Sc4Sn2Ge (I-42d) / DFT-r2SCAN / density: 5.13 g/cm³ / energy above competing phases: 30 meV/atom / cohesive energy: 4.56 eV/atom / states at Fermi level: 0.18 per eV per atom
LaAuO2 (R-3m) / DFT-r2SCAN / density: 7.82 g/cm³ / energy above competing phases: 62 meV/atom
Ti2TaH2 (I4/mmm) / DFT-r2SCAN / density: 8.03 g/cm³ / energy above competing phases: 77 meV/atom / cohesive energy: 4.66 eV/atom / states at Fermi level: 0.65 per eV per atom
PdCl2 (C2/c) / r²SCAN+rVV10 / density: 4.28 g/cm³ / energy above competing phases: 31 meV/atom / cohesive energy: 3.04 eV/atom; vs lab value: PdCl2 (phase not stated): density = 4 g/cm³ (291 K), cohesive energy = 2.83 eV per atom (heats of formation)
ThWB2 (Pnma) / DFT-r2SCAN / density: 12.75 g/cm³ / energy above competing phases: 114 meV/atom / cohesive energy: 6.88 eV/atom / states at Fermi level: 0.33 per eV per atom
Hf3InN (Cmcm) / r²SCAN+rVV10 / density: 12.60 g/cm³ / energy above competing phases: -34 meV/atom / cohesive energy: 6.51 eV/atom / states at Fermi level: 0.41 per eV per atom
KCeNi2P2 (P-3m1) / DFT-r2SCAN / density: 5.05 g/cm³ / energy above competing phases: 46 meV/atom / cohesive energy: 4.36 eV/atom / states at Fermi level: 0.37 per eV per atom
Rb2SiH6 (Fm-3m) / r²SCAN+rVV10 / density: 2.63 g/cm³ / energy above competing phases: -54 meV/atom / cohesive energy: 2.55 eV/atom
LuTcB4 (Pmma) / DFT-r2SCAN / density: 9.04 g/cm³ / energy above competing phases: 256 meV/atom / cohesive energy: 6.31 eV/atom / states at Fermi level: 0.32 per eV per atom
NaAl(CO3)2 (R-3) / DFT-r2SCAN / density: 2.92 g/cm³ / energy above competing phases: -77 meV/atom / cohesive energy: 5.76 eV/atom
K2WSe4 (Pnma) / r²SCAN+rVV10 / density: 4.45 g/cm³ / energy above competing phases: -48 meV/atom / cohesive energy: 3.95 eV/atom
Cu2SeS (P-6m2) / vdW-DF3-opt2 / density: 5.33 g/cm³ / energy above competing phases: 43 meV/atom / states at Fermi level: 0.30 per eV per atom
Li2ZnMo2N4 (R-3m) / DFT-r2SCAN / density: 6.08 g/cm³ / cohesive energy: 4.48 eV/atom / states at Fermi level: 0.07 per eV per atom
Cd2ZnTe3 (C2) / r²SCAN+rVV10 / density: 5.77 g/cm³ / energy above competing phases: 6 meV/atom / cohesive energy: 2.49 eV/atom
NaSnP (R3m) / r²SCAN+rVV10 / density: 3.73 g/cm³ / energy above competing phases: 26 meV/atom / cohesive energy: 3.08 eV/atom
YNbN2 (P63/mmc) / DFT-r2SCAN / density: 7.16 g/cm³ / energy above competing phases: 0 meV/atom / cohesive energy: 6.68 eV/atom
Ta2VC2 (R-3m) / DFT-r2SCAN / density: 12.22 g/cm³ / energy above competing phases: 66 meV/atom / cohesive energy: 7.79 eV/atom / states at Fermi level: 0.32 per eV per atom
Na2ThTi3O9 (Pnma) / DFT-r2SCAN / density: 5.43 g/cm³ / energy above competing phases: 20 meV/atom / cohesive energy: 6.42 eV/atom
ZnSi2P3 (Imm2) / DFT-r2SCAN / density: 3.18 g/cm³ / energy above competing phases: 108 meV/atom / cohesive energy: 3.72 eV/atom / states at Fermi level: 0.17 per eV per atom
Li3NbO4 (I-43m) / DFT-r2SCAN / density: 3.99 g/cm³ / cohesive energy: 5.44 eV/atom
CuSi2AsP2 (Cc) / r²SCAN+rVV10 / density: 3.83 g/cm³ / energy above competing phases: -3 meV/atom / cohesive energy: 4.20 eV/atom
KLaS2 (P6_3/mmc) / r²SCAN+rVV10 / density: 3.49 g/cm³ / energy above competing phases: 10 meV/atom / cohesive energy: 5.02 eV/atom
V2Mo3Si3 (Fmm2) / r²SCAN+rVV10 / density: 7.20 g/cm³ / energy above competing phases: 25 meV/atom / cohesive energy: 5.79 eV/atom / states at Fermi level: 0.65 per eV per atom
Ca2AuIn (Fm-3m) / DFT-PBE / density: 6.17 g/cm³ / energy above competing phases: 63 meV/atom / cohesive energy: 2.88 eV/atom / states at Fermi level: 0.58 per eV per atom